DFT results

Calculations on a free-standing (101) slab of tetragonal (P42/nmc) HfO2 with 8 cation layers (indices w.r.t. 3.6×3.6×5.2 Å cell, O swapped for 2 F on both sides, 4× per side per 45 Å²) with r2SCAN+rVV10 (remark: not checked against measurements; it may have no barrier to the lower form; only metastable) yield a spacing between cation layers 1 and 2 (counted from the face with the higher vacuum level) of 3.081 Å, a spacing between cation layers 2 and 3 (counted from the face with the higher vacuum level) of 2.965 Å, a spacing between cation layers 3 and 4 (counted from the face with the higher vacuum level) of 2.939 Å, a spacing between cation layers 4 and 5 (counted from the face with the higher vacuum level) of 2.941 Å, a spacing between cation layers 5 and 6 (counted from the face with the higher vacuum level) of 2.941 Å and a spacing between cation layers 6 and 7 (counted from the face with the higher vacuum level) of 2.982 Å.
With HSE06, we obtain for Se on N's site in wurtzite GaN (space group P63mc) (in its lowest form at each charge) (remark: not checked against measurements) a lowest principal value of the elastic dipole (positive if it expands the crystal) (charge +1, Fermi level at the valence band top) of 19.3 eV, a middle principal value of the elastic dipole (positive if it expands the crystal) (charge +1, Fermi level at the valence band top) of 21.0 eV and a highest principal value of the elastic dipole (positive if it expands the crystal) (charge +1, Fermi level at the valence band top) of 21.0 eV.
With RPBE//rev-vdW-DF2, we obtain for the reaction CoCp(CO)2(g) + 2 SiH3CH3(g) → CoSi2(s) + 7/2 C2H2(g) + 2 CO(g) + 5 H2(g) (remark: this method missed its lab check, putting depositions too far uphill) an electronic reaction energy of 8.96 eV, a reaction free energy with each gas at 1 bar (200 °C) of 3.37 eV, a reaction free energy with each gas at 1 bar (300 °C) of 2.39 eV and a reaction free energy with each gas at 1 bar (400 °C) of 1.39 eV.
Calculations on the gas-phase reaction Sn(OiPr)2 → SnH(OiPr) + Me2CO with transition-state theory on CCSD(T)//PBE0-D3(BJ) (remark: not checked against measurements; the saddle lies below the separated products) yield a log10 of the high-pressure rate constant in s⁻¹ (200 °C) of 0.1, a log10 of the high-pressure rate constant in s⁻¹ (300 °C) of 2.5 and a log10 of the high-pressure rate constant in s⁻¹ (400 °C) of 4.1.
With LDA on r2SCAN+rVV10 geometries, we obtain for Gd in place of Hf at the 180° domain wall on (100) in polar orthorhombic (Pca21) HfO2 (with the tetragonal pattern kept and the polar layers in register, charge -1, defect at (0.5, 0, 0.5) of the non-polar parent's cell, one defect per 51 Å² of wall) (remark: not checked against measurements; uncorrected for its images' field, which can attract the wall) a size of its energy difference between the two domains of 0.001 eV.
With r2SCAN+rVV10, we obtain for sphalerite-type Al0.67Sc0.33N with Gd occupying 2.08% of the cation sublattice (zero external stress, random alloy modelled by one Al31Sc16GdN48 SQS) (remark: not checked against measurements) a lattice constant a of 4.550 Å.
With transition-state theory on PBE0-D3(BJ), we obtain for the gas-phase reaction Co(MeCp)(CO)2 + NH3 → Co(NH2)(CO)2 + MeCpH (remark: not checked against measurements; the saddle lies below the separated products; a ground state's spin is unsure; the products need a change of spin; the barrier from the reactants' complex may be much higher) a log10 of the rate per molecule in s⁻¹ under 100 Pa of the co-reactant (200 °C) of -16.9, a log10 of the rate per molecule in s⁻¹ under 100 Pa of the co-reactant (300 °C) of -13.5 and a log10 of the rate per molecule in s⁻¹ under 100 Pa of the co-reactant (400 °C) of -11.2.
With HSE06 on r2SCAN geometries, we obtain for an O atom (bonded to 2 In and 2 Zn at 2.05 to 2.19 Å) in amorphous In-Ga-Zn oxide (In:Ga:Zn = 5:1:3) (defect-free, quenched sample 1) (remark: such values missed their lab check; a learned potential made the glass; the sign means little, as η is near 1) a quadrupole coupling C_Q of ¹⁷O of 2.60 MHz.
Calculations on cyclo[CH2CH2CH2CH2CH] adsorbed on Al-terminated RuAl(100) with RPBE//rev-vdW-DF2 (remark: the same calculation in rev-vdW-DF2 missed its lab check) yield a formation energy (against CH4(g) and H2(g)) of 4.60 eV.
With rev-vdW-DF2//r2SCAN+rVV10, we obtain for the reaction Ti* + 2 Al(CH3)3(g) → [2 Al in Ti's place, with 2 CH3 adsorbed]* + Ti(CH3)4(g) at a top Ti atom (originally bonded to 5 O) on bare TiO2 anatase (101) (cell area 1.55 nm²) (remark: not checked against measurements; a state may be metastable) a reaction energy of the conversion of -0.97 eV.
Calculations on a two-atom system of uncharged He and Co in free space (lowest state found, referenced to the free atoms) with scalar-relativistic LDA (remark: not checked against measurements) yield an interaction energy (0.6 Å apart) of 65.56 eV, an interaction energy (0.7 Å apart) of 37.82 eV, an interaction energy (0.8 Å apart) of 21.73 eV, an interaction energy (0.9 Å apart) of 12.21 eV, an interaction energy (1 Å apart) of 6.642 eV and an interaction energy (1.1 Å apart) of 3.483 eV.
Calculations on a Si atom (in Cl5Si2; bonded to 3 Cl and Si) of reacted Si2Cl6 (split into Cl5Si2 (on Si) and Cl (on Si)) on bare Si(100), with buckled dimers (p(2×2)) (coverage 0.85 per nm²) with r2SCAN ΔSCF on r2SCAN+rVV10 geometries (remark: its lab check passed, but had no case like this; other products may be lower) yield a core-level Si 2p3/2 binding energy (from the vacuum level of the adsorbate-free surface, calibrated to one measured line) of 107.88 eV, a core-level Si 2p3/2 binding-energy shift (relative to the substrate's own line) of 3.64 eV, an initial-state part of the Si 2p3/2 shift (relative to the substrate's own line) of 2.54 eV and a final-state (screening) part of the Si 2p3/2 shift (relative to the substrate's own line) of 1.10 eV.
With harmonic transition-state theory on optB88-vdW//rev-vdW-DF2, we obtain for the reaction Ru(cyclo[CCHCHCHCH])(Cp)* → Ru(Cp)* + cyclo[CCHCHCHCH]* on Ru/Si-terminated CsCl-type RuSi(110) (remark: the same calculation in rev-vdW-DF2 missed its lab check on barriers; the saddle has no imaginary mode on a rigid slab; the barrier may be too low, as DFT didn't follow the whole path) a log10 of the forward rate constant in s⁻¹ (200 °C) of 1.6, a log10 of the forward rate constant in s⁻¹ (300 °C) of 3.6, a log10 of the forward rate constant in s⁻¹ (400 °C) of 5.0 and a log10 of the backward rate constant in s⁻¹ (300 °C, per site at unit coverages) of 6.2.
Calculations on Si on N's site next to interstitial H in beta-Si3N4 (space group P63/m) (in its lowest form at each charge) with DD-r2SCAN (remark: the pair may not be bound; its two charges lie on unlike sites or axes; not checked against measurements) yield a transition level above valence band (+2/0) of 2.25 eV, a pressure coefficient of the transition level's height above the valence band (+2/0) of -8 meV/GPa and a pressure coefficient of the transition level's depth below the conduction band (+2/0) of 22 meV/GPa.
Calculations on MoO2Cl2 adsorbed on a full inhibitor layer of ethanol (bound by EtOH → C2H5O* + ½ H2; 5.4 per nm²), less one molecule per cell, on bare Co(0001) (1.47 nm² cell, gas at 10 Pa) with transition-state theory on r2SCAN+rVV10 (remark: not checked against measurements; the reference layer relaxed to a lower form; with estimated vibrations) yield a log10 of the equilibrium fractional coverage by the intact molecule, ignoring reactions (400 °C) of 0.0.
Calculations on gaseous GeMe2(NH2)2 (name: diaminodimethylgermane) with r2SCAN-D4//ωB97X-D3(BJ) (remark: not checked against measurements) yield a vertical ionization energy of 8.37 eV and an adiabatic ionization energy of 7.84 eV.